Calculated properties

With DFT-PBE, we obtain for La3Co13B2 (space group P6/mmm) a volume per atom of 13 Å³ per atom.
With DFT (LDA), we obtain for Ta6CN2 (space group P312) (uniaxial strain ∥ [0001]: +2.4%) a lattice constant a of 5.237 Å, a c of 5.000 Å, a calculated density of 15.74 g/cc, an average nearest-neighbor distance of 2.148 Å, a shortest Ta nearest-neighbour distance of 2.147 Å and a longest Ta–X distance (X = first-shell neighbor) of 2.156 Å.